Computed values

1. clean TiN(100), surface Ti atom (bonded to 5 N, and to In of the adsorbate; 0.1 Å below the adsorbate-free surface's top heavy atom) beside the adsorbed product of the step InMe3 → InMe2* + Me*, adsorbed at a surface density of 0.86 × 10¹⁴ per cm²: PBEsol ΔSCF on r2SCAN+rVV10 geometries (remark: its lab check passed, but had no case like this; its calibration, in a metal, may not carry over; the product may have lower forms) Ti 2p3/2 binding energy (referenced to the Fermi level, calibrated to one measured line) 454.71 eV